| crystal | space group | system | method | mean atomic volume [Å3/atom] |
|---|---|---|---|---|
| Li3AsSSe3 | Cc, monoclinic | - | PBEsol | 18.3 |
| FeCoPt2Ni2 | P-6m2, hexagonal | at a pressure of 6 GPa | PBEsol | 12.0 |
| BeTe (beryllium telluride) | F-43m, cubic | - | MACE-MPA-0 (machine-learned potential) | 23.2 |
| SnGeO3 | R-3 | +2% uniaxial strain along [11-20] | rev-vdW-DF2 | 15.2 |